DFT results

| crystal | symmetry | method | result |
|---|---|---|---|
| MoAl5 | P321 | r2SCAN meta-GGA | real relative permittivity (n² − k²) at 633 nm 13; ε<sub>2</sub> at 633 nm 28 |
| Fr<sub>4</sub>NaCd<sub>3</sub>F<sub>12</sub> | Im-3m | r2SCAN meta-GGA | net μ<sub>spin</sub> (SOC) 0.99 μB per formula unit |
| AuSCl | P-1 | r2SCAN+rVV10 shifted to the HSE06 gap | refractive index in the long-wavelength limit 2.85; ion-clamped dielectric constant 8.14; refractive index at 589 nm 2.86; long-wavelength birefringence 1.060; birefringence (λ = 589 nm) 0.687; threshold energy for direct absorption of 1 per micrometer 1.32 eV |
| LaBi3Se6 | P21/m | r2SCAN+rVV10 | stiffness matrix element C<sub>11</sub> 78.6 GPa; stiffness matrix element C<sub>12</sub> 31.3 GPa; stiffness matrix element C<sub>13</sub> 26.4 GPa; stiffness matrix element C<sub>22</sub> 84.6 GPa; stiffness matrix element C<sub>23</sub> 23.0 GPa; stiffness matrix element C<sub>33</sub> 51.9 GPa |
| ZnY₂B₂ | Cmmm | r2SCAN meta-GGA | CIELAB lightness 72; color coordinate a* -3; b* (CIELAB color) 1; CIELAB chroma C* 3 |
| CrNi2Ir2 | Immm | r2SCAN meta-GGA | bulk resistivity times mean free path along the axis where the product is largest 10.8 ×10⁻¹⁶ Ω m² |
| ordered Sn<sub>0.5</sub>Ge<sub>0.5</sub>F<sub>3</sub> | C2/c | r2SCAN+SOC | hole-band spin splitting 0.00 meV; spin-splitting parameter α of the valence band 0.00 eV Å; conduction band spin-splitting energy 0.00 meV; CB spin-splitting coefficient α 0.00 eV Å |
| SrCu5P3 | Cmcm | r2SCAN meta-GGA | mean interband ε″ (800–2500 nm) 21 |
| AuPd₈Te₂ | C2/m | r2SCAN meta-GGA | partial DOS of Pd 4d states at E<sub>F</sub> per eV and Pd atom 0.38; partial DOS of Au 5d states at E<sub>F</sub> per eV and Au atom 0.21; partial DOS of Te 5s states at E<sub>F</sub> per eV and Te atom 0.052; partial DOS of Te 5p states at E<sub>F</sub> per eV and Te atom 0.53 |
| Fe<sub>2</sub>Ni<sub>7</sub> | P-62m | r2SCAN meta-GGA | ε<sub>2</sub>^inter(0.5 eV) 59; ε<sub>2</sub>^inter(0.75 eV) 44; ε<sub>2</sub>^inter(1 eV) 35; ε<sub>2</sub>^inter(1.25 eV) 40; ε<sub>2</sub>^inter(1.5 eV) 36; ε<sub>2</sub>^inter(2 eV) 27 |
| Na3Ca2USe6 | C2/m | r2SCAN+rVV10 | calcium electric field gradient (V<sub>zz</sub>) 0.57 ×10²¹ V/m²; Ca-site field-gradient asymmetry parameter 0.14; Ca quadrupolar coupling magnitude 0.562 MHz; frequency of the uppermost Ca NQR line 0.120 MHz |
| Sr<sub>2</sub>Ru<sub>2</sub>O<sub>7</sub> | Fd-3m | r2SCAN meta-GGA | ε<sub>2</sub>^inter(3 eV) 5.8; ε<sub>2</sub>^inter(5 eV) 4.3 |
| Sc<sub>3</sub>Se<sub>3</sub>S | I4<sub>1</sub>32 | r2SCAN meta-GGA | absorption cross section per unit volume of a small sphere in water from 400 to 700 nm 8.8 μm²/μm³; absorption cross section per unit volume of a small sphere in water from 700 to 1350 nm 12 μm²/μm³ |
| Na3B6O10Br | Pnma | r2SCAN shifted to the HSE06 gap | refractive index in the long-wavelength limit 1.57; ion-clamped dielectric constant 2.48; refractive index at 589 nm 1.59; long-wavelength birefringence 0.037; birefringence (λ = 589 nm) 0.039; V<sub>d</sub> 61 |
| Hf<sub>2</sub>TiNiPd<sub>3</sub>As<sub>4</sub> | Pm | r2SCAN meta-GGA | electronic DOS at the Fermi energy 0.11 per eV per atom |
| MgAu<sub>14</sub>Ga | P4/mmm | r2SCAN meta-GGA | ε<sub>2</sub>^inter(0.5 eV) 103; ε<sub>2</sub>^inter(0.75 eV) 39; ε<sub>2</sub>^inter(1 eV) 17; ε<sub>2</sub>^inter(1.25 eV) 9.8; ε<sub>2</sub>^inter(1.5 eV) 6.6; ε<sub>2</sub>^inter(2 eV) 5.1 |